La3MgAlS7 (P63), Mg vacancy | r²SCAN with HSE06 band edges (remark: further charges may be stable) | trap level E_t − E_v (+2/0) 0.53 eV | trap depth E_c − E_t (+2/0) 2.84 eV | trap level E_t − E_v (0/-2) 0.66 eV | trap depth E_c − E_t (0/-2) 2.71 eV